{"formula": "Cu2O(100) with 5.6 bridging OH per nm² (a model of copper's native oxide), carrying the product of RuCp2 → C10H9Ru* + H* (by C-H scission, and then H2O leaves to the gas, taking the surface's OH with it)", "case": "H2 adsorbed, lateral cell area: 1.43 nm²", "xc": "transition-state theory on HSE06-D3(BJ)//r2SCAN+rVV10", "remark": "not checked against measurements; the precursor's own reaction is doubtful", "Arrhenius activation energy of molecular desorption (250 °C) [eV]": 0.04, "log10 of the rate constant of molecular desorption in s⁻¹ (150 °C)": 12.1, "log10 of the rate constant of molecular desorption in s⁻¹ (250 °C)": 12.2, "log10 of the rate constant of molecular desorption in s⁻¹ (350 °C)": 12.2, "log10 of the rate constant of molecular desorption in s⁻¹ (450 °C)": 12.3}
{"formula": "Ru(tmm) adsorbed on Ru/Si-terminated CsCl-type RuSi(110)", "case": "tmm: trimethylenemethane", "xc": "rev-vdW-DF2", "shortest bond from adsorbate Ru to surface Si [Å]": 2.32, "shortest bond from adsorbate Ru to surface Ru [Å]": 2.48, "shortest bond from adsorbate C to surface Ru [Å]": 2.27, "longest Ru-C bond length within the adsorbate [Å]": 2.22, "longest C-C bond length within the adsorbate [Å]": 1.47}
{"formula": "CH3Br(a) → CH3(a) + Br(a) on the Si-terminated (112) face of the tetragonal polymorph of MoSi2", "xc": "harmonic transition-state theory on r2SCAN+rVV10//rev-vdW-DF2", "remark": "the same calculation in rev-vdW-DF2 missed its lab check on barriers", "log10 of the forward rate constant in s⁻¹ (200 °C)": 5.6, "log10 of the forward rate constant in s⁻¹ (300 °C)": 6.7, "log10 of the forward rate constant in s⁻¹ (400 °C)": 7.5, "log10 of the backward rate constant in s⁻¹ (300 °C, per site at unit coverages)": -14.4, "log10 of the reaction probability per collision from the gas (300 °C)": -4.0}
{"formula": "the gas-phase dissociation HfCpH⁺ → HfCp⁺ + H", "xc": "ωB97M-V//ωB97X-D3(BJ)", "remark": "not checked against measurements; a ground state's spin is unsure; spin-contaminated", "dissociation energy at 0 K [eV]": 2.84}
{"formula": "interstitial O in a stack of monoclinic HfO2(001) between TaC(001) electrodes", "case": "2.6 Å from the electrode's outer plane at interface 1, 7.5×10¹³ per cm²", "xc": "r²SCAN", "remark": "one site in one model; the defect moves or rebonds away from this site", "number of Bader electrons that the electrode gains from the defect": -0.92, "length of the O atom's shortest bond, to Hf [Å]": 1.9, "Bader charge of the O atom [e]": -1.26}
{"formula": "aqueous equilibrium [CdF3(H2O)2]⁻ + F⁻ ⇌ [CdF4]²⁻ + 2 H2O", "xc": "ωB97M-V/C-PCM//B3LYP-D4 with no outer waters", "remark": "the same calculation in ωB97M-V/SMD missed its lab check", "log10 of the binding constant at 25 °C": 8.0}
{"formula": "an O vacancy with added N near the interface of amorphous Al2O3 on amorphous In3GaZn2O8", "case": "0.4 Å into the amorphous In3GaZn2O8 from interface 1", "xc": "TASK", "remark": "one site in one model; shallow levels aren't counted; the passivant doesn't stay bonded at the defect", "stable charge with the Fermi level at the VBM of amorphous In3GaZn2O8 [e]": 2, "stable charge with the Fermi level at the CBM of amorphous In3GaZn2O8 [e]": -1}
{"formula": "the gas-phase dissociative electron attachment e⁻ + TaOCl2 → TaOCl⁻ + Cl", "xc": "B2GP-PLYP-D3(BJ)//ωB97X-D3(BJ)", "remark": "not checked against measurements", "thermochemical threshold energy at 0 K [eV]": 3.47}